DFT results

According to LC-ωPBE-D3(BJ)/SMD//B3LYP-D4, NH₃-mediated In–P bond hydrolysis in In(OH)₂(H₂O)–PH₂ (InP cluster model) in water (explicit solvation by 3 extra H2O, etchant conc. 1 M, alternate mechanism to the lowest found, via initial addition of the new ligand to the metal) (remark: this method missed its lab check; the metal has fewer neighbors than in many solids, so may react far more easily than its film; the metal may hold too few waters; ωB97M-V's barriers on metals are below measured ones) has a Gibbs free energy barrier at 25 °C (largest rise from the reactants or any preceding minimum) of 93.9 kJ/mol.
At the r2SCAN-D4/SMD//B3LYP-D4 level, the cleavage of the Si–H bond in Si(SiH₃)F₂-H (Si cluster model) by aqueous OH⁻ (3 additional explicit water molecules, 1 M etchant, associative mechanism) (remark: this method missed its lab check) shows a Gibbs free energy barrier at 25 °C (largest rise from the reactants or any preceding minimum) of 50.2 kJ/mol and a lg(k/s⁻¹) per bond from Eyring theory at 25 °C and c(etchant) = 1 mol/L of 4.0.
At the ωB97M-V/C-PCM//B3LYP-D4 level, aqueous-phase Ti–N bond scission by F⁻ in the model cluster Ti(OH)₃-NH₂ for the oxidised surface of titanium nitride (plus 3 explicit H2O, etchant conc. 1 M, route beginning with attachment of the incoming group to the metal) (remark: this method missed its lab check; the metal has fewer neighbors than in many solids, so may react far more easily than its film; the metal may hold too few waters; ωB97M-V's barriers on metals are below measured ones) shows a Gibbs free energy barrier at 25 °C (largest rise from the reactants or any preceding minimum) of 13.3 kJ/mol and a lg(k/s⁻¹) per bond from Eyring theory at 25 °C and c(etchant) = 1 mol/L of 10.5.
According to ωB97M-V/SMD//B3LYP-D4, Ga-P bond breaking by OH⁻(aq) in GaP modeled as a Ga(OH)₂(H₂O)-PH₂ cluster (no further explicit waters, etchant at 1 mol/L, hydrolysis) (remark: this method missed its lab check; the metal has fewer neighbors than in many solids, so may react far more easily than its film; the metal may hold too few waters; with so few waters the separated reactants lie too high, so the etchant seems too reactive; ωB97M-V's barriers on metals are below measured ones) has a Gibbs free energy barrier at 25 °C (largest rise from the reactants or any preceding minimum) of 94.5 kJ/mol and a lg(k/s⁻¹) per bond from Eyring theory at 25 °C and c(etchant) = 1 mol/L of -3.8.
At the ωB97M-V/C-PCM//B3LYP-D4 level, the aqueous cleavage of the Ge-Si bond of Ge(SiH3)2F-SiH3 (a cluster model of SiGe) by water (3 further explicit waters, in pure water, an alternative to the lowest path found, direct path with no adduct) (remark: this method missed its lab check; ωB97M-V's barriers for Ge and SiGe are far above those from measured etch rates) shows a Gibbs free energy barrier at 25 °C (largest rise from the reactants or any preceding minimum) of 177.4 kJ/mol.
At the LC-ωPBE-D3(BJ)/SMD//B3LYP-D4 level, the attack of HF₂⁻, accompanied by NH₄⁺, that cleaves the Ga–O bond of Ga(OH)₂(H₂O)-OGa(OH)₂(H₂O) (a molecular model of Ga₂O₃) in water (route starting with metal binding of the new group, in 1 M pre-associated etchant with 3 extra explicit solvent waters) (remark: this method missed its lab check; the metal has fewer neighbors than in many solids, so may react far more easily than its film; the metal may hold too few waters; ωB97M-V's barriers on metals are below measured ones; forms with a further bridge, which can be much lower, were left out) shows a Gibbs free energy barrier at 25 °C (largest rise from the reactants or any preceding minimum) of 26.1 kJ/mol and a log10 of the reaction rate per bond in 1/s from the Eyring equation at 25 °C with the preassociated etchant complex at 1 M of 8.2.
At the ωB97M-V/SMD//B3LYP-D4 level, Si-Ge cleavage by aqueous HF/HCl in a Si(GeH₃)(OH)₂-GeH₃ cluster representing SiGe (associative alternative to the most favorable pathway found, 1 M etchant as a preformed complex, 3 added explicit waters) (remark: this method missed its lab check; ωB97M-V's barriers for Ge and SiGe are far above those from measured etch rates) shows a Gibbs free energy barrier at 25 °C (largest rise from the reactants or any preceding minimum) of 82.3 kJ/mol.
According to LC-ωPBE-D3(BJ)/SMD//B3LYP-D4, HF-induced Ti–N bond rupture in the oxidized titanium nitride surface model Ti(OH)₃-NHTi(OH)₃ under aqueous conditions (plus 3 explicit H2O, etchant conc. 1 M, route beginning with attachment of the incoming group to the metal) (remark: this method missed its lab check; the metal has fewer neighbors than in many solids, so may react far more easily than its film; the metal may hold too few waters; ωB97M-V's barriers on metals are below measured ones; forms with a further bridge, which can be much lower, were left out) has a Gibbs free energy barrier at 25 °C (largest rise from the reactants or any preceding minimum) of 24.5 kJ/mol and a lg(k/s⁻¹) per bond from Eyring theory at 25 °C and c(etchant) = 1 mol/L of 8.5.
According to ωB97M-V/SMD//B3LYP-D4, the splitting in aqueous solution, by the F⁻ anion with the NH₄⁺ cation, of the Si–N bond in the SiF₃-N(SiH₃)₂ cluster used to model silicon nitride (3 additional explicit water molecules, 1 M preassociated etchant, associative pathway) (remark: this method missed its lab check; ωB97M-V's Si-N barriers are far below those from measured etch rates) has a Gibbs free energy barrier at 25 °C (largest rise from the reactants or any preceding minimum) of 39.4 kJ/mol and a log10 of the reaction rate per bond in 1/s from the Eyring equation at 25 °C with the preassociated etchant complex at 1 M of 5.9.
According to ωB97M-V/C-PCM//B3LYP-D4, Si–O bond cleavage in Si(OH)₃-OSi(OH)₃ (a cluster model of SiO₂) by H₃PO₄ together with H₃O⁺ in aqueous solution (associative alternative to the most favorable pathway found, 1 M etchant as a preformed complex, 3 added explicit waters) (remark: this method missed its lab check) has a Gibbs free energy barrier at 25 °C (largest rise from the reactants or any preceding minimum) of 65.2 kJ/mol.
According to r2SCAN-D4/SMD//B3LYP-D4, the aqueous cleavage of the Si-O bond of Si(OSiH3)2(SiH3)-OSiH3 (a cluster model of silicon's native oxide) by acid hydrolysis with H3O⁺ (3 additional explicit water molecules, 1 M etchant, associative mechanism) (remark: this method missed its lab check; probably too high, as the hydronium must stay beside the bond) has a Gibbs free energy barrier at 25 °C (largest rise from the reactants or any preceding minimum) of 96.9 kJ/mol and a lg(k/s⁻¹) per bond from Eyring theory at 25 °C and c(etchant) = 1 mol/L of -4.2.
At the ωB97M-V/SMD//B3LYP-D4 level, the aqueous cleavage of the Ge-O bond of Ge(OH)3-OGe(OH)3 (a cluster model of GeO2) by OH⁻ (3 further explicit waters, etchant at 1 mol/L, associative path) (remark: this method missed its lab check) shows a Gibbs free energy barrier at 25 °C (largest rise from the reactants or any preceding minimum) of 39.3 kJ/mol and a lg(k/s⁻¹) per bond from Eyring theory at 25 °C and c(etchant) = 1 mol/L of 5.9.
According to ωB97M-V/SMD//B3LYP-D4, the aqueous oxidation of the Si-H bond of Si(SiH3)(NH2)(OH)-H (a cluster model of silicon with nitrogen) by HO2⁻ (extra explicit H2O: 3, etchant: 1 mol/L, path: alternative to lowest found, mechanism: multistep oxidation) (remark: this method missed its lab check; rough, as a constrained structure stands in for a saddle; probably too high, as this functional overestimates saddles with a long O-O bond) has a Gibbs free energy barrier at 25 °C (largest rise from the reactants or any preceding minimum) of 67.6 kJ/mol.
According to ωB97M-V/SMD//B3LYP-D4, Si-Si bond cleavage in SiH(SiH₃)₂-SiH₃ (a cluster model of silicon) by F⁻ in aqueous solution (explicit solvation by 3 extra waters, 1 molar etchant, direct channel, not via an adduct) (remark: this method missed its lab check) has a Gibbs free energy barrier at 25 °C (largest rise from the reactants or any preceding minimum) of 115.1 kJ/mol, a lg(k/s⁻¹) per bond from Eyring theory at 25 °C and c(etchant) = 1 mol/L of -7.4 and a decimal logarithm of the second-order Eyring rate coefficient per bond in dm³ mol⁻¹ s⁻¹ at 25 °C and infinite dilution of -7.4.
At the r2SCAN-D4/SMD//B3LYP-D4 level, the aqueous etch step in which water breaks the Si-H bond of SiGe (modeled as the cluster Si(GeH₃)(SiH₃)₂-H) (pure water, 3 explicit water molecules added, via the associative pathway) (remark: this method missed its lab check) shows a Gibbs free energy barrier at 25 °C (largest rise from the reactants or any preceding minimum) of 118.5 kJ/mol and a log10(k_Eyring/s⁻¹) per bond at 25 °C in pure water of -8.0.
At the PBE0-D3(BJ)/SMD//B3LYP-D4 level, the aqueous cleavage of the Si-N bond of SiF3-N(SiH3)2 (a cluster model of silicon nitride) by water (helped by NH4⁺) (microsolvated by 3 extra waters, 1 mol/L etchant, associative route, not the most favorable path found) (remark: this method missed its lab check; ωB97M-V's Si-N barriers are far below those from measured etch rates) shows a Gibbs free energy barrier at 25 °C (largest rise from the reactants or any preceding minimum) of 45.2 kJ/mol.
According to LC-ωPBE-D3(BJ)/SMD//B3LYP-D4, Si–O bond cleavage in Si(OH)F₂-OSi(OH)₃ (a cluster model of SiO₂) by HF together with H₃O⁺ in aqueous solution (3 additional explicit water molecules, 1 M preassociated etchant, associative pathway) (remark: this method missed its lab check) has a Gibbs free energy barrier at 25 °C (largest rise from the reactants or any preceding minimum) of 46.9 kJ/mol and a log10 of the reaction rate per bond in 1/s from the Eyring equation at 25 °C with the preassociated etchant complex at 1 M of 4.6.
According to LC-ωPBE-D3(BJ)/SMD//B3LYP-D4, the Si-Si bond oxidation step with HO₂⁻(aq) for SiHF-Si on a (100)-like edge of a ten-atom cage cluster cut from bulk Si and terminated with H (3 extra explicit H2O, [etchant] = 1 M, multistep oxidation pathway) (remark: this method missed its lab check) has a Gibbs free energy barrier at 25 °C (largest rise from the reactants or any preceding minimum) of 47.2 kJ/mol and a lg(k/s⁻¹) per bond from Eyring theory at 25 °C and c(etchant) = 1 mol/L of 4.5.
According to ωB97M-V/SMD//B3LYP-D4, the aqueous cleavage of the Si-N bond of Si(OH)3-NH2 (a cluster model of silicon nitride) by H3PO4 (4 further explicit waters, etchant at 1 mol/L, associative path) (remark: this method missed its lab check; ωB97M-V's Si-N barriers are far below those from measured etch rates) has a Gibbs free energy barrier at 25 °C (largest rise from the reactants or any preceding minimum) of 21.3 kJ/mol and a lg(k/s⁻¹) per bond from Eyring theory at 25 °C and c(etchant) = 1 mol/L of 9.1.
According to ωB97M-V/C-PCM//B3LYP-D4, the aqueous oxidation of the Si-Si bond of SiH(OH)-SiH2 in the ring SiH(OH)(SiH2)3 (a cluster model of amorphous silicon) by peracetic acid (3 extra explicit H2O, [etchant] = 1 M, multistep oxidation pathway) (remark: this method missed its lab check) has a Gibbs free energy barrier at 25 °C (largest rise from the reactants or any preceding minimum) of 78.0 kJ/mol and a lg(k/s⁻¹) per bond from Eyring theory at 25 °C and c(etchant) = 1 mol/L of -0.9.
At the PBE0-D3(BJ)/SMD//B3LYP-D4 level, the rupture of the Al–O linkage of Al(OH)₂(H₂O)–OSi(OH)₃ (a molecular model of aluminum silicate) on reaction with HBr in water (route starting with metal binding of the new group, in 1 M pre-associated etchant with 3 extra explicit solvent waters) (remark: this method missed its lab check; the metal has fewer neighbors than in many solids, so may react far more easily than its film; the metal may hold too few waters; ωB97M-V's barriers on metals are below measured ones; forms with a further bridge, which can be much lower, were left out) shows a Gibbs free energy barrier at 25 °C (largest rise from the reactants or any preceding minimum) of 58.9 kJ/mol and a log10 of the reaction rate per bond in 1/s from the Eyring equation at 25 °C with the preassociated etchant complex at 1 M of 2.5.
According to ωB97M-V/C-PCM//B3LYP-D4, Si-O bond breaking by H₂F₃⁻(aq) in SiO₂ modeled as a Si(OSiH₃)₃-OH cluster (microsolvated by 3 extra waters, 1 mol/L etchant, associative route, not the most favorable path found) (remark: this method missed its lab check) has a Gibbs free energy barrier at 25 °C (largest rise from the reactants or any preceding minimum) of 58.5 kJ/mol.
At the ωB97M-V/SMD//B3LYP-D4 level, aqueous Ge–Ge bond scission in the Ge model cluster Ge(GeH₃)(OH)₂–GeH₃ by HCl (extra explicit H2O: 3, etchant: 1 M and preassociated, path: direct, adduct-free, not the lowest found) (remark: this method missed its lab check; ωB97M-V's barriers for Ge and SiGe are far above those from measured etch rates) shows a Gibbs free energy barrier at 25 °C (largest rise from the reactants or any preceding minimum) of 133.9 kJ/mol.
At the DLPNO-CCSD(T)/CBS//B3LYP-D4 plus ωB97M-V/SMD solvation level, the aqueous cleavage of the Si-H bond of SiH(SiH3)2-H (a cluster model of silicon) by HF with HCl (direct mechanism with no adduct intermediate, 3 additional explicit waters, preformed etchant complex at 1 mol/L) (remark: this method missed its lab check) shows a Gibbs free energy barrier at 25 °C (largest rise from the reactants or any preceding minimum) of 106.3 kJ/mol and a log10 of the reaction rate per bond in 1/s from the Eyring equation at 25 °C with the preassociated etchant complex at 1 M of -5.8.
According to LC-ωPBE-D3(BJ)/SMD//B3LYP-D4, the aqueous cleavage of the Ga-O bond of [Ga(OH)3-OSi(OH)3]⁻ (a cluster model of a silicate of Ga) by HF2⁻ (3 further explicit waters, etchant at 1 mol/L, a path on which the metal first binds the new group) (remark: this method missed its lab check; continuum solvation is poor at so high a charge; the metal has fewer neighbors than in many solids, so may react far more easily than its film; the metal may hold too few waters; ωB97M-V's barriers on metals are below measured ones; forms with a further bridge, which can be much lower, were left out) has a Gibbs free energy barrier at 25 °C (largest rise from the reactants or any preceding minimum) of 44.9 kJ/mol and a lg(k/s⁻¹) per bond from Eyring theory at 25 °C and c(etchant) = 1 mol/L of 4.9.
According to LC-ωPBE-D3(BJ)/SMD//B3LYP-D4, HF-mediated Si–O bond hydrolysis in SiF₃–OSiH₃ (SiO₂ cluster model) in water (3 additional explicit water molecules, 1 M etchant, associative mechanism) (remark: this method missed its lab check) has a Gibbs free energy barrier at 25 °C (largest rise from the reactants or any preceding minimum, including off-path minima) of 52.3 kJ/mol and a lg(k/s⁻¹) per bond from Eyring theory at 25 °C and c(etchant) = 1 mol/L of 3.6.
At the ωB97M-V/C-PCM//B3LYP-D4 level, the aqueous-phase hydrolysis of the Ga-P linkage by water in the Ga(OH)₂(H₂O)-PH₂ cluster representing GaP (no further explicit waters, etchant at 1 mol/L, hydrolysis) (remark: this method missed its lab check; the metal has fewer neighbors than in many solids, so may react far more easily than its film; the metal may hold too few waters; ωB97M-V's barriers on metals are below measured ones) shows a Gibbs free energy barrier at 25 °C (largest rise from the reactants or any preceding minimum) of 85.2 kJ/mol and a log10(k_Eyring/s⁻¹) per bond at 25 °C in pure water of -2.1.
According to r2SCAN-D4/SMD//B3LYP-D4, F⁻-induced Hf–O bond scission in the HfO₂ model cluster Hf(OH)₃-OHf(OH)₃ in water (1 further explicit water, etchant at 1 mol/L, a path on which the metal first binds the new group) (remark: this method missed its lab check; the metal has fewer neighbors than in many solids, so may react far more easily than its film; the metal may hold too few waters; with so few waters the separated reactants lie too high, so the etchant seems too reactive; ωB97M-V's barriers on metals are below measured ones; forms with a further bridge, which can be much lower, were left out) has a Gibbs free energy barrier at 25 °C (largest rise from the reactants or any preceding minimum) of 60.0 kJ/mol and a lg(k/s⁻¹) per bond from Eyring theory at 25 °C and c(etchant) = 1 mol/L of 2.3.
At the ωB97M-V/C-PCM//B3LYP-D4 level, aqueous acid attack by H₃O⁺ on cluster-modeled low-k organosilicate (SiF₃-CH₃) with hydrolytic Si-C bond rupture (no further explicit waters, etchant at 1 mol/L, direct path with no adduct) (remark: this method missed its lab check; with so few waters the separated reactants lie too high, so the etchant seems too reactive) shows a Gibbs free energy barrier at 25 °C (largest rise from the reactants or any preceding minimum) of 178.9 kJ/mol and a lg(k/s⁻¹) per bond from Eyring theory at 25 °C and c(etchant) = 1 mol/L of -18.5.
At the PBE0-D3(BJ)/SMD//B3LYP-D4 level, the aqueous cleavage of the Si-H bond of Si(GeH3)2(OH)-H (a cluster model of SiGe) by F⁻ (3 further explicit waters, etchant at 1 mol/L, an alternative to the lowest path found, associative path) (remark: this method missed its lab check) shows a Gibbs free energy barrier at 25 °C (largest rise from the reactants or any preceding minimum) of 84.0 kJ/mol.
At the LC-ωPBE-D3(BJ)/SMD//B3LYP-D4 level, the aqueous-phase hydrolysis of the Y-O linkage by water in the YCl₂(H₂O)-OY(OH)₂(H₂O) cluster representing Y₂O₃ (hydrolysis in pure water, 3 additional explicit water molecules) (remark: this method missed its lab check; the metal has fewer neighbors than in many solids, so may react far more easily than its film; the metal may hold too few waters; ωB97M-V's barriers on metals are below measured ones; forms with a further bridge, which can be much lower, were left out) shows a Gibbs free energy barrier at 25 °C (largest rise from the reactants or any preceding minimum) of 35.7 kJ/mol and a log10(k_Eyring/s⁻¹) per bond at 25 °C in pure water of 6.5.
According to DLPNO-CCSD(T)/CBS//B3LYP-D4 plus ωB97M-V/SMD solvation, the water-induced splitting of the Si–N linkage of Si(NHSiH₃)₂(OH)-NHSiH₃ (a molecular model of silicon nitride) in aqueous media (associative mechanism in pure water, 3 extra explicit H2O, alternative to the lowest-energy path found) (remark: this method missed its lab check; ωB97M-V's Si-N barriers are far below those from measured etch rates) has a Gibbs free energy barrier at 25 °C (largest rise from the reactants or any preceding minimum) of 119.6 kJ/mol.